First-principles data

Calculations on an isolated slab with 6 metal-atom layers built from bulk P42/nmc ZrO2 in the (101) orientation (1 Al on Zr sites and 1 F on O sites per 45 Å² cell, outermost cation layer, unterminated, Miller indices referred to a 3.6 × 3.6 × 5.2 Å cell) with r2SCAN+rVV10 (remark: this method missed its lab check) yield a dopant segregation energy referenced to the central layers of the film (negative values favour segregation) of -1.018 eV per Al. Calculations on a freestanding rutile-type TiO2 (P42/mnm) nanosheet with (110) faces and a thickness of 6 cation layers (dopants in the second cation layer: 1 Al for Ti and 1 interstitial H in a bare 2×1 cell of 38 Å²) with LDA on r2SCAN+rVV10 geometries (remark: the same calculation in r2SCAN+rVV10 missed its lab check) yield a dopant segregation energy referenced to the central layers of the film (negative values favour segregation) of -0.161 eV per Al. Calculations on an unsupported 6-cation-layer (111) slab cleaved from ferroelectric o-HfO2 (Pca21) (P along [001], 1×2 supercell, 2 each of OH⁻ on the (+) polar surface and H⁺ on the (−) polar surface, Hf-site doping with 2 Al plus 1 O vacancy per 90 Å² supercell, Al in cation layer 1 counted from the (+) surface) with PBEsol on r2SCAN+rVV10 geometries (remark: the same calculation in r2SCAN+rVV10 missed its lab check; includes a lasting rearrangement of the host) yield a dopant segregation energy referenced to the central layers of the film (negative values favour segregation) of -1.201 eV per Al. Calculations on a freestanding rutile-type SnO2 (P42/mnm) nanosheet with (110) faces and a thickness of 6 cation layers (2×1 cell, bare, 2 Al and 1 V_O per 43 Å² cell with Al substituted for Sn, dopants in the outermost cation layer) with PBEsol on r2SCAN+rVV10 geometries (remark: the same calculation in r2SCAN+rVV10 missed its lab check) yield a dopant segregation energy referenced to the central layers of the film (negative values favour segregation) of -0.189 eV per Al.